DFT results

[PBEsol] germanium, Si on a lattice site, zero net charge (remark: the host's gap nearly or wholly closes in this functional): stretching force constant between Si and Ge (the 4 nearest Ge) = 6.7 eV/Å²